{"formula": "Hf2Ir2Co2InGa", "sg": "P-4m2", "case": "Pb substituting for In, 1 in 4", "xc": "r2SCAN+rVV10", "density of states within about 0.4 eV of the Fermi level [states/eV per atom]": 0.299, "spin polarisation near the Fermi level [%]": 71.82, "net spin moment of the cell [μB]": 9.122, "largest spin moment on one atom [μB]": 1.387}
{"formula": "RhNi5Cu6", "sg": "P2/m", "case": "(001) surface, 18.4 Å film", "xc": "GGA-PBEsol", "density of states within about 0.2 eV of the Fermi level [states/eV per atom]": 1.433, "spin polarisation near the Fermi level [%]": -33.22, "largest spin moment on one atom [μB]": 0.423}
{"formula": "KHSe3(001) surface", "sg": "P-1", "case": "18.9-Å-thick slab", "xc": "GGA-PBEsol", "calculated smallest direct gap [eV]": 1.041}
{"formula": "3C-carborundum", "sg": "F-43m", "case": "vanadium atom occupying a silicon lattice site, 3.7% V substitution", "xc": "TM", "calculated widest gap near the Fermi level [eV]": 1.295, "calculated gap between filled and empty levels [eV]": 0.000, "lab value": "undoped SiC (3C, F-43m): band gap 2.3 eV (indirect)"}
{"formula": "Ti2In2O7", "sg": "C2/m", "xc": "GGA-PBEsol", "volume [Å³/atom]": 14}
{"formula": "Bi2Ag2RbCs3", "sg": "Pm", "xc": "r²SCAN", "calculated widest gap near the Fermi level [eV]": 1.124, "calculated gap between filled and empty levels [eV]": 1.124}
{"formula": "W3TaS3Se5", "sg": "Cm", "case": "neutral tantalum on the tungsten site (Ta_W) (next to 1 S and 5 Se), supercell size: 24 atoms", "xc": "HSE", "density of states within about 0.4 eV of the Fermi level [states/eV per atom]": 0.330}
{"formula": "SnPd2La2(100) surface", "sg": "P4/mbm", "case": "15.6-Å-thick slab", "xc": "r²SCAN", "calculated band gap [eV]": 0.0}